First-principles data

Crystal	Symmetry	Theory	Rigidity modulus [GPa]	Tensile modulus [GPa]
AgMg2InS4	Cm	r²SCAN+rVV10	16	45